Relaxed structures from a DFT study of an ordered monolayer of the thiol C12H10S (R-SH → RS* + ½ H2, R = biphenyl-4-yl) on bare Al(111)

They can include metastable forms, forms that only their symmetry keeps from distorting, and reference structures, such as a clean host or a free molecule. Many lattices were held, and may come from another functional. Learned potentials proposed many of the starting structures, and made any amorphous part.

A slab (24 Al, 24 C, 18 H and 2 S atoms), relaxed in rev-vdW-DF2 with the first 12 atoms held:
68
Lattice="-1.4101 7.3272 0 -5.6405 0 0 0 0 36" pbc="T T F"
Al -5.641 1.628 1
Al -2.82 1.628 1
Al -4.23 4.071 1
Al -1.41 4.071 1
Al -5.641 6.513 1
Al -2.82 6.513 1
Al -4.23 0.814 3.303
Al -1.41 0.814 3.303
Al -5.641 3.257 3.303
Al -2.82 3.257 3.303
Al -4.23 5.699 3.303
Al -1.41 5.699 3.303
Al -2.793 0.007 5.613
Al -0.016 0.009 5.63
Al -1.397 2.429 5.633
Al -5.628 4.837 5.575
Al -4.222 2.42 5.738
Al -2.841 4.891 5.706
Al -5.644 6.481 7.808
Al -1.333 4.019 7.972
Al -4.237 4.093 8.126
Al -2.82 6.53 8.125
Al -5.68 1.621 8.222
Al -2.805 1.621 8.169
S -2.928 5.107 10.116
S -4.428 1.127 10.178
H -1.2 2.669 11.036
C -4.877 1.989 11.673
C -3.316 5.821 11.707
H -5.342 5.077 11.775
C -6.129 2.59 11.866
H -1.353 6.694 11.937
C -4.555 5.607 12.316
C -2.318 6.507 12.41
H -3.024 1.414 12.624
C -3.996 1.896 12.758
C -0.846 3.069 13.125
H -1.829 3.535 13.227
C -4.77 6.034 13.623
C -2.553 6.944 13.71
C -4.367 2.37 14.011
H -5.743 5.825 14.068
H -0.342 0.162 14.212
C -5.627 2.961 14.237
C -3.777 6.701 14.365
H -3.653 2.25 14.827
H -2.32 4.242 15.003
C -6.024 3.43 15.588
C -1.626 4.053 15.826
C -4.009 7.132 15.766
H -6.026 6.332 15.915
H -0.642 0.707 16.051
C -5.225 6.867 16.425
C -1.603 0.471 16.506
H -4.202 2.767 16.581
C -5.172 3.252 16.697
C -2.003 4.458 17.107
H -2.971 4.944 17.252
C -1.807 0.838 17.834
C -5.431 7.24 17.752
C -5.543 3.666 17.974
C -1.146 4.262 18.191
H -6.385 7.006 18.226
H -1.012 1.355 18.371
C -3.018 0.562 18.47
H -4.849 3.514 18.806
H -1.442 4.583 19.193
H -3.177 0.851 19.513

A slab (24 Al, 24 C, 18 H and 2 S atoms), relaxed in rev-vdW-DF2 with the first 12 atoms held:
68
Lattice="-1.4101 7.3272 0 -5.6405 0 0 0 0 36" pbc="T T F"
Al -5.641 1.628 1
Al -2.82 1.628 1
Al -4.23 4.071 1
Al -1.41 4.071 1
Al -5.641 6.513 1
Al -2.82 6.513 1
Al -4.23 0.814 3.303
Al -1.41 0.814 3.303
Al -5.641 3.257 3.303
Al -2.82 3.257 3.303
Al -4.23 5.699 3.303
Al -1.41 5.699 3.303
Al -1.402 2.427 5.608
Al -5.626 4.852 5.58
Al -7.049 7.324 5.627
Al -4.202 7.304 5.621
Al -4.262 2.452 5.748
Al -2.856 4.867 5.738
Al -1.237 3.973 7.934
Al -5.525 6.392 7.91
Al -2.702 1.569 7.964
Al -2.726 6.477 8.151
Al -5.587 1.516 8.263
Al -4.131 3.946 8.772
S -2.788 5.342 10.286
S -4.448 2.031 10.371
H -1.482 3.144 11.244
H -5.398 5.343 11.734
C -3.389 6.152 11.754
C -5.166 2.516 11.932
H -1.489 7.137 12.048
C -0.807 3.052 12.099
C -4.656 5.914 12.297
C -2.469 6.919 12.478
H -3.354 1.911 12.935
C -4.339 2.365 13.052
C -1.216 3.492 13.357
H -2.209 3.94 13.438
C -4.953 6.363 13.582
C -1.374 0.045 13.754
H -5.938 6.127 13.983
H -0.623 0.638 14.278
C -4.767 2.787 14.306
C -4.022 7.079 14.359
C -6.03 3.382 14.494
H -4.085 2.642 15.145
H -2.739 4.667 15.198
C -2.916 0.172 15.749
C -0.822 3.851 15.835
H -6.347 6.695 15.803
C -2.067 4.48 16.038
H -0.982 1.088 16.121
C -5.568 7.223 16.353
C -1.96 0.845 16.534
H -4.666 3.189 16.871
C -5.638 3.675 16.963
C -2.473 4.89 17.309
H -3.442 5.379 17.43
C -4.422 0.26 17.672
C -2.221 1.203 17.855
H -5.394 0.022 18.103
C -6.038 4.093 18.23
C -3.454 0.912 18.437
H -1.453 1.725 18.427
C -1.644 4.693 18.415
H -5.364 3.943 19.079
H -1.963 5.02 19.408
H -3.661 1.194 19.473

A slab (24 Al, 24 C, 18 H and 2 S atoms), relaxed in rev-vdW-DF2 with the first 12 atoms held:
68
Lattice="-8.4608 0 0 0 -4.8848 0 0 0 36" pbc="T T F"
Al -5.641 -3.257 1
Al -2.82 -3.257 1
Al 0 -3.257 1
Al -7.051 -0.814 1
Al -4.23 -0.814 1
Al -1.41 -0.814 1
Al -7.051 -4.071 3.303
Al -4.23 -4.071 3.303
Al -1.41 -4.071 3.303
Al -5.641 -1.628 3.303
Al -2.82 -1.628 3.303
Al 0 -1.628 3.303
Al -2.846 -4.867 5.644
Al -7.08 -2.422 5.64
Al -1.422 -2.448 5.636
Al -5.652 -0.006 5.631
Al -8.442 -4.856 5.702
Al -4.208 -2.414 5.698
Al -5.638 -3.225 7.903
Al -1.402 -0.791 7.926
Al -2.84 -3.284 8.106
Al -7.069 -0.827 8.11
Al -0.044 -3.221 8.171
Al -4.274 -0.78 8.153
S -7.295 -4.141 10.081
S -3.052 -1.728 10.07
H -4.948 -3.571 11.529
C -7.961 -4.361 11.728
H -0.81 -2.636 11.655
C -3.679 -1.826 11.749
H -6.749 -1.235 12.099
C -4.548 -2.819 12.216
C -0.39 -3.431 12.279
H -2.507 -0.084 12.265
C -7.441 -0.503 12.527
C -3.187 -0.858 12.631
C -0.702 -3.494 13.638
C -4.887 -2.855 13.573
H -5.556 -3.644 13.932
C -7.781 -0.568 13.876
C -3.55 -0.891 13.972
H -1.382 -2.747 14.061
C -0.156 -4.49 14.463
C -4.381 -1.904 14.473
H -7.363 -1.37 14.489
H -3.158 -0.128 14.647
C -0.41 -4.494 15.932
C -4.665 -1.962 15.935
H -1.681 -1.361 15.933
H -5.95 -0.221 15.953
H -3.385 -3.675 16.286
H -7.617 -2.767 16.297
C -1.225 -0.576 16.539
C -5.49 -1.01 16.552
C -8.274 -3.517 16.744
C -4.058 -2.941 16.737
C -5.73 -1.055 17.927
C -1.466 -0.547 17.914
C -0.034 -3.502 18.122
C -4.279 -2.974 18.115
H -2.121 -1.301 18.357
H -6.39 -0.31 18.378
C -0.87 -4.453 18.71
H -3.79 -3.744 18.715
H -8.014 -2.733 18.73
C -5.122 -2.036 18.712
H -1.053 -4.433 19.788
H -5.304 -2.067 19.79

A slab (28 Al, 24 C, 18 H and 2 S atoms), relaxed in rev-vdW-DF2 with the first 14 atoms held:
72
Lattice="-9.8709 -2.4424 0 0 -4.8848 0 0 0 36" pbc="T T F"
Al -7.051 -5.699 1
Al -4.23 -5.699 1
Al -8.461 -3.257 1
Al -5.641 -3.257 1
Al -2.82 -3.257 1
Al 0 -3.257 1
Al -1.41 -0.814 1
Al -8.461 -6.513 3.303
Al -7.051 -4.071 3.303
Al -4.23 -4.071 3.303
Al -1.41 -4.071 3.303
Al -5.641 -1.628 3.303
Al -2.82 -1.628 3.303
Al 0 -1.628 3.303
Al -8.515 -4.885 5.603
Al -5.633 -4.905 5.607
Al -2.851 -4.891 5.599
Al -7.077 -2.476 5.592
Al -1.436 -2.477 5.605
Al -9.852 -2.439 5.705
Al -4.22 -2.435 5.772
Al -7.06 -5.738 7.859
Al -1.46 -0.855 7.873
Al -5.721 -3.364 7.95
Al -8.505 -3.301 8.149
Al -0.08 -3.268 8.126
Al -4.326 -5.79 8.243
Al -2.88 -3.388 8.166
S -8.737 -6.656 10.091
S -3.346 -2.114 10.172
H -0.656 -1.581 10.715
H -6.169 -2.011 11.129
C -4.286 -3.063 11.355
C -9.502 -7.224 11.602
C -0.452 -1.026 11.634
C -5.622 -2.789 11.67
H -2.57 -4.308 11.81
C -3.606 -4.065 12.064
C -6.249 -3.491 12.7
C -9.23 -6.545 12.8
H -8.571 -5.672 12.797
H -1.647 -2.34 12.806
C -1.008 -1.457 12.834
H -7.29 -3.251 12.922
C -4.236 -4.74 13.105
C -5.568 -4.456 13.467
H -3.657 -5.479 13.662
C -9.782 -6.991 13.997
C -0.75 -0.797 14.05
H -2.475 -2.912 14.444
C -6.191 -5.088 14.655
H -7.818 -3.659 14.828
H -4.739 -1.808 14.825
H -9.537 -6.432 14.901
C -5.61 -6.214 15.272
C -7.342 -4.544 15.256
C -1.311 -1.296 15.329
C -2.187 -2.401 15.365
C -7.87 -5.082 16.43
H -3.377 -3.744 16.55
C -6.128 -1.858 16.452
H -0.303 -4.729 16.594
C -2.707 -2.88 16.565
C -0.98 -0.698 16.561
H -8.757 -4.626 16.877
H -5.65 -2.729 16.906
C -7.261 -6.179 17.042
C -2.37 -2.27 17.774
C -1.501 -1.177 17.763
H -7.668 -6.596 17.967
H -2.78 -2.644 18.716
H -1.226 -0.683 18.699

A slab (28 Al, 24 C, 18 H and 2 S atoms), relaxed in rev-vdW-DF2 with the first 14 atoms held:
72
Lattice="-9.8709 -2.4424 0 0 -4.8848 0 0 0 36" pbc="T T F"
Al -7.051 -5.699 1
Al -4.23 -5.699 1
Al -8.461 -3.257 1
Al -5.641 -3.257 1
Al -2.82 -3.257 1
Al 0 -3.257 1
Al -1.41 -0.814 1
Al -8.461 -6.513 3.303
Al -7.051 -4.071 3.303
Al -4.23 -4.071 3.303
Al -1.41 -4.071 3.303
Al -5.641 -1.628 3.303
Al -2.82 -1.628 3.303
Al 0 -1.628 3.303
Al -8.47 -4.913 5.604
Al -5.598 -4.9 5.613
Al -2.802 -4.928 5.613
Al -7.032 -2.479 5.599
Al -1.393 -2.457 5.604
Al -0.019 -4.885 5.748
Al -4.261 -2.447 5.697
Al -7.052 -5.737 7.866
Al -8.404 -3.353 7.941
Al -2.808 -3.293 7.876
Al -4.183 -5.721 8.148
Al -5.61 -3.336 8.131
Al -1.373 -0.93 8.13
Al -9.8 -5.765 8.191
S -0.929 -4.471 10.118
S -5.396 -1.832 10.084
H -3.554 -3.978 11.046
H -7.998 -6.664 11.144
C -9.826 -2.935 11.303
C -8.518 -2.59 11.662
C -4.629 -2.203 11.662
H -1.613 -1.829 11.688
C -3.774 -3.29 11.866
C -0.598 -1.542 11.974
H -5.644 -5.415 12.593
C -7.891 -3.257 12.716
C -4.939 -1.355 12.735
C -9.834 -4.636 13.024
H -6.88 -2.951 12.987
C -3.177 -3.483 13.115
H -2.489 -4.324 13.249
C -8.544 -4.266 13.45
H -0.513 -2.975 13.549
C -4.341 -1.559 13.975
C -3.424 -2.603 14.179
C -7.964 -4.834 14.69
H -9.321 -6.526 14.82
H -4.597 -5.778 14.801
H -6.453 -3.288 14.927
H -1.487 -0.982 15.146
C -8.519 -5.97 15.311
C -6.907 -4.183 15.357
C -2.725 -2.72 15.49
C -1.749 -1.777 15.849
H -3.783 -4.483 16.139
C -3.04 -3.732 16.406
C -8.067 -6.409 16.552
C -6.469 -4.614 16.61
H -8.513 -2.411 17.004
H -5.69 -4.049 17.126
C -1.111 -1.849 17.087
C -7.047 -5.728 17.218
H -0.35 -1.111 17.345
C -2.426 -3.786 17.658
C -1.454 -2.846 18.001
H -6.706 -6.063 18.201
H -2.697 -4.582 18.356
H -0.956 -2.894 18.973

A slab (28 Al, 24 C, 18 H and 2 S atoms), relaxed in rev-vdW-DF2 with the first 14 atoms held:
72
Lattice="-5.6405 -4.8848 0 1.4101 -7.3272 0 0 0 36" pbc="T T F"
Al -4.23 -10.584 1
Al -2.82 -8.141 1
Al 0 -8.141 1
Al -4.23 -5.699 1
Al -1.41 -5.699 1
Al -2.82 -3.257 1
Al 0 -3.257 1
Al -4.23 -8.956 3.303
Al -1.41 -8.956 3.303
Al -2.82 -6.513 3.303
Al 0 -6.513 3.303
Al -4.23 -4.071 3.303
Al -1.41 -4.071 3.303
Al 0 -1.628 3.303
Al -2.863 -9.796 5.59
Al -1.417 -7.331 5.629
Al -2.853 -4.924 5.623
Al -0.007 -4.891 5.631
Al -1.405 -2.461 5.607
Al -4.274 -7.319 5.731
Al -5.618 -4.896 5.699
Al -2.792 -8.231 7.895
Al -0.025 -8.224 7.926
Al -2.818 -3.334 7.887
Al -1.472 -5.774 8.005
Al -4.288 -10.678 8.102
Al -0.05 -3.368 8.146
Al -4.27 -5.806 8.592
S -3.309 -11.313 10.215
S -4.571 -7.764 10.219
H -0.602 -6.054 10.742
H -1.815 -2.474 10.994
C 1.278 -6.648 11.647
C -0.093 -6.361 11.663
C 0.171 -2.91 11.76
C -1.21 -2.705 11.878
H -3.64 -8.295 12.787
H -4.072 -4.855 12.812
C -5.135 -4.593 12.834
C -4.709 -8.094 12.9
C -0.806 -6.422 12.862
H -1.869 -6.156 12.867
C -1.811 -2.776 13.135
H -2.885 -2.586 13.223
C 1.201 -7.079 14.022
C -0.164 -6.75 14.067
C 0.322 -3.268 14.146
C -1.056 -3.041 14.292
H -2.551 -7.895 14.711
H -5.355 -4.956 14.942
H -4.726 -8.406 15.027
H -3.371 -4.236 15.012
C -0.854 -6.745 15.374
C -2.089 -7.384 15.558
C -1.673 -3.071 15.634
C -2.894 -3.725 15.849
H 0.703 -5.606 16.347
C -0.249 -6.127 16.482
H -0.104 -1.915 16.573
C -1.043 -2.454 16.728
C -2.69 -7.421 16.816
H -3.634 -7.956 16.956
C -3.469 -3.768 17.118
H -4.409 -4.307 17.272
C -0.857 -6.149 17.735
C -2.079 -6.801 17.907
C -1.622 -2.487 17.995
C -2.837 -3.146 18.196
H -0.382 -5.641 18.578
H -1.13 -1.979 18.829
H -2.555 -6.829 18.89
H -3.29 -3.175 19.19

A slab (16 Al, 12 C, 9 H and 1 S atoms), relaxed in rev-vdW-DF2 with the first 8 atoms held:
38
Lattice="2.8203 4.8848 0 -2.8203 4.8848 0 0 0 36" pbc="T T F"
Al 0 1.628 1
Al -1.41 4.071 1
Al 1.41 4.071 1
Al 0 6.513 1
Al 0 3.257 3.303
Al -1.41 5.699 3.303
Al 1.41 5.699 3.303
Al 0 8.141 3.303
Al 0.002 4.9 5.644
Al -1.399 2.482 5.658
Al 1.398 2.48 5.651
Al -0.002 9.759 5.766
Al -0.001 6.477 7.931
Al 0.008 1.71 7.996
Al -1.385 4.102 8.243
Al 1.4 4.111 8.267
S 0.028 8.676 10.225
H 0.992 5.923 11.001
C -2.649 5.169 11.349
C 1.906 6.018 11.591
H -0.618 4.67 11.909
C -1.467 5.334 12.087
C -0.832 2.096 12.592
H 1.132 7.633 12.767
C -1.394 6.304 13.084
C 0.331 2.257 13.361
H -0.488 6.373 13.692
H -0.444 8.848 13.926
C 0.395 3.261 14.445
C 1.543 4.049 14.628
H -1.585 2.836 15.207
C -0.686 3.445 15.324
C 1.612 4.98 15.663
H -0.313 0.71 15.772
C -0.613 4.368 16.367
C 0.538 5.141 16.541
H -1.457 4.477 17.051
H 0.595 5.871 17.352

A slab (16 Al, 12 C, 9 H and 1 S atoms), relaxed in rev-vdW-DF2 with the first 8 atoms held:
38
Lattice="-5.6405 0 0 0 -4.8848 0 0 0 36" pbc="T T F"
Al -2.82 -3.257 1
Al 0 -3.257 1
Al -4.23 -0.814 1
Al -1.41 -0.814 1
Al -4.23 -4.071 3.303
Al -1.41 -4.071 3.303
Al -2.82 -1.628 3.303
Al 0 -1.628 3.303
Al -2.825 -4.817 5.644
Al -0.002 -4.818 5.645
Al -4.233 -2.424 5.661
Al -1.412 -2.446 5.726
Al -1.413 -0.762 7.85
Al -4.226 -0.75 7.975
Al -5.618 -3.198 8.159
Al -2.843 -3.172 8.172
S -1.353 -3.516 10.136
H -4.781 -1.683 10.768
C -1.155 -2.228 11.351
C -5.601 -1.507 11.472
H -3.121 -2.539 12.188
C -2.186 -1.978 12.264
C -5.448 -0.56 12.481
H -4.499 -0.022 12.525
C -2.02 -1.035 13.273
C -0.825 -0.303 13.419
H -4.363 -3.456 13.84
H -2.849 -0.882 13.966
C -0.642 -4.214 14.524
C -5.136 -3.401 14.609
H -2.505 -4.686 15.543
C -1.601 -4.075 15.546
C -4.96 -2.497 15.654
H -4.057 -1.882 15.687
C -1.43 -3.166 16.589
C -0.286 -2.368 16.652
H -2.201 -3.086 17.36
H -0.154 -1.647 17.462

A slab (16 Al, 12 C, 9 H and 1 S atoms), relaxed in rev-vdW-DF2 with the first 8 atoms held:
38
Lattice="2.8203 4.8848 0 -2.8203 4.8848 0 0 0 36" pbc="T T F"
Al 0 1.628 1
Al -1.41 4.071 1
Al 1.41 4.071 1
Al 0 6.513 1
Al 0 3.257 3.303
Al -1.41 5.699 3.303
Al 1.41 5.699 3.303
Al 0 8.141 3.303
Al 1.379 2.417 5.654
Al -0.042 4.875 5.651
Al 2.802 4.875 5.665
Al -1.403 2.45 5.764
Al 1.399 4.062 7.948
Al -0.116 6.457 7.981
Al -0.05 1.582 8.26
Al -1.458 4.06 8.286
S -0.971 2.668 10.267
H 0.005 5.328 11.018
C 0.345 3.214 11.336
C 0.554 4.574 11.587
H -1.893 6.081 11.865
C 1.089 2.261 12.05
C 1.449 4.968 12.577
H 1.593 6.033 12.761
C -0.834 7.552 13.035
C 2.175 4.03 13.326
H -0.316 6.793 13.626
H -0.967 3.09 13.882
C -2.557 4.46 14.411
C -1.305 3.85 14.59
H 1.732 5.96 15.19
C -0.114 0.595 15.302
C -0.465 4.237 15.633
H 0.512 3.761 15.739
C -2.099 5.859 16.352
C -0.859 5.239 16.522
H 0.396 1.753 17.046
H -0.199 5.539 17.341
